With SevenNet-l3i5 (machine-learned potential), we obtain for In2CO (space group No. 166) a G_Hill of 34.16 GPa, a Young's modulus (Voigt–Reuss–Hill average) of 92.43 GPa, a c11 of 185.1 GPa, a c12 of 87.66 GPa, a c13 of 58.90 GPa and a c33 of 167.3 GPa.

With PBE+D3(BJ), we obtain for H2CdO2 (space group No. 164) (-1% uniaxial strain along [0001]) a strain energy per atom of 0.275 meV atom⁻¹ and a uniaxial normal stress (compression negative) of -0.500 GPa.

Calculations on ordered Hf0.5Zr0.5GeO4 (space group No. 6) with MACE-MPA-0 (machine-learned potential) yield a frequency of the lowest Γ-point optical mode (negative values denote imaginary frequencies) of 74.12 1/cm.

Calculations on dhcp Al (space group P63/mmc) (started as P63/mmc) with DFT-PBEsol yield an electronic DOS in a window of about ±0.2 eV centered on the Fermi energy of 0.401 states/eV per atom, a G_Hill of 30.28 GPa, a Young's modulus (Voigt–Reuss–Hill average) of 80.85 GPa and a structural energy difference ΔE relative to the fcc phase of 16.95 meV atom⁻¹. As measured, Al (Fm-3m) has a shear modulus of 26 GPa (typical value) and a Young's modulus of 70 GPa (bulk).